compound & system & method & remark & Ga 2p3/2 binding energy (referenced to the vacuum level of the adsorbate-free surface, calibrated to one measured line) [eV] \\
\hline
InGaZnO4 (amorphous, 6.9 surface OH per nm²) & surface Ga atom (bonded to 4 O, and to N of the adsorbate; 0.7 Å below the adsorbate-free surface's top heavy atom) beside intact adsorbed HfCp(NMe2)3, surface concentration Γ = 0.86 nm⁻² & PBEsol ΔSCF on r²SCAN+rVV10 geometries & its lab check passed, but had no case like this; one small patch, and a learned potential made the glass; the surface is metastable, as it has a lower form; its calibration, in a metal, may not carry over & 1121.55 \\